Computed values

Cd2SSe (P-6m2, hexagonal)
functional: HSE06
computed lowest direct bandgap: 1.175 eV

Al4Se3S, 2D form
functional: r2SCAN
CBM depth below vacuum: 3.81 eV